First-principles data

| compound | system | method | remark | electronic energy of the singlet relative to the triplet [eV] |
|---|---|---|---|---|
| gaseous MoCl4(OMe)⁻ | triplet, anion of: tetrachloro(methoxo)molybdenum | PBE0-D3(BJ)//ωB97X-D3(BJ) | the singlet is spin-contaminated, so the true gap is probably about twice this | 0.36 |
| gaseous RhF(NH2)⁻ | triplet, anion of: amidofluororhodium | PBE0-D3(BJ)//ωB97X-D3(BJ) | the singlet is spin-contaminated, so the true gap is probably about twice this | 0.25 |
| gaseous WCl5(NCMe)⁻ | triplet, anion of: (acetonitrile)pentachlorotungsten | r²SCAN-D4//ωB97X-D3(BJ) | the singlet is spin-contaminated, so the true gap is probably about twice this | 0.27 |
| gaseous RhF6⁻ | triplet, anion of: rhodium hexafluoride | PBE0-D3(BJ)//ωB97X-D3(BJ) | the singlet is spin-contaminated, so the true gap is probably about twice this | 0.28 |
| gaseous MoCp⁺ | triplet, cation of: (cyclopentadienyl)molybdenum | B2GP-PLYP-D3(BJ)//ωB97X-D3(BJ) | the singlet is spin-contaminated, so the true gap is probably about twice this | 0.32 |
| gaseous PtS | name: platinum monosulfide | ωB97M-V//ωB97X-D3(BJ) | the singlet is spin-contaminated, so the true gap is probably about twice this | 0.26 |
| gaseous Mo(NtBu)F⁺ | triplet, cation of: (tert-butylimido)fluoromolybdenum | ωB97M-V//ωB97X-D3(BJ) | the singlet is spin-contaminated, so the true gap is probably about twice this | 0.37 |
| gaseous MoCp(CO)⁺ | triplet, cation of: carbonyl(cyclopentadienyl)molybdenum | B2GP-PLYP-D3(BJ)//ωB97X-D3(BJ) | the singlet is spin-contaminated, so the true gap is probably about twice this | 0.24 |
| gaseous Ir(NH3)⁻ | triplet, in loosely held pieces, anion of: ammineiridium | r²SCAN-D4//ωB97X-D3(BJ) | the singlet is spin-contaminated, so the true gap is probably about twice this | 0.54 |
| gaseous SnCl⁻ | triplet, anion of: tin monochloride | ωB97M-V//ωB97X-D3(BJ) | the singlet is spin-contaminated, so the true gap is probably about twice this | 0.18 |
| gaseous V(NH2)3 | name: triamidovanadium | B2GP-PLYP-D3(BJ)//ωB97X-D3(BJ) | the singlet is spin-contaminated, so the true gap is probably about twice this | 0.43 |
| gaseous IrOF4⁻ | triplet, anion of: tetrafluorooxoiridium | ωB97M-V//ωB97X-D3(BJ) | the singlet is spin-contaminated, so the true gap is probably about twice this | 0.31 |
| gaseous WCl2Br2 | name: dibromodichlorotungsten | B2GP-PLYP-D3(BJ)//ωB97X-D3(BJ) | the singlet is spin-contaminated, so the true gap is probably about twice this | 0.32 |
| gaseous Ga(AsH3)⁻ | triplet, anion of: (arsine)gallium | PBE0-D3(BJ)//ωB97X-D3(BJ) | the singlet is spin-contaminated, so the true gap is probably about twice this | 0.16 |
| gaseous Fe(CO)3 | name: tricarbonyliron | B2GP-PLYP-D3(BJ)//ωB97X-D3(BJ) | the singlet is spin-contaminated, so the true gap is probably about twice this; spin-contaminated | 0.43 |
| gaseous IrCl3(NH2)⁻ | triplet, anion of: amidotrichloroiridium | ωB97M-V//ωB97X-D3(BJ) | a ground state's spin is unsure | 0.07 |